First-principles data

[PBE0-D3(BJ)//ωB97X-D3(BJ)] the gas-phase dissociation SeOF → SeO + F (remark: not checked against measurements): bond dissociation energy at 0 K = 3.36 eV
[PBE0-D3(BJ)//ωB97X-D3(BJ)] gas-phase dissociation AsHPh → AsH + Ph (remark: not checked against measurements): bond dissociation energy at 0 K = 3.08 eV
[r2SCAN-D4//ωB97X-D3(BJ)] the gas-phase dissociation GeH3(NEt2) → GeH3 + NEt2 (remark: not checked against measurements): bond dissociation energy at 0 K = 2.65 eV
[B2GP-PLYP-D3(BJ)//ωB97X-D3(BJ)] reaction CH₂BrI(g) → CH₂Br(g) + I(g) (remark: not checked against measurements): bond dissociation energy at 0 K = 2.10 eV
[B2GP-PLYP-D3(BJ)//ωB97X-D3(BJ)] gas-phase dissociation Fe(C4H6)(CO)3 → Fe(CO)3 + 1,3-C4H6, ligand: butadiene (remark: not checked against measurements; the double hybrid and the other functionals disagree; spin-contaminated): bond dissociation energy at 0 K = 3.58 eV
[r2SCAN-D4//ωB97X-D3(BJ)] the gas-phase dissociation VOCl3 → VOCl2 + Cl (remark: not checked against measurements): bond dissociation energy at 0 K = 3.68 eV
[r2SCAN-D4//ωB97X-D3(BJ)] gas-phase dissociation MoO2Cl(OiPr) → MoOCl(OiPr) + O (remark: not checked against measurements): bond dissociation energy at 0 K = 6.66 eV
[B2GP-PLYP-D3(BJ)//ωB97X-D3(BJ)] cleavage of the Ni(PH₃)–CO bond in gas-phase Ni(CO)(PH₃) (remark: not checked against measurements): bond dissociation energy at 0 K = 2.47 eV